Simulation summary

We ran HISS on the (100) face of AgO2Rb (space group Cmcm, no. 63) (4.6 Å film) and found that its ionization potential is 5.13 eV.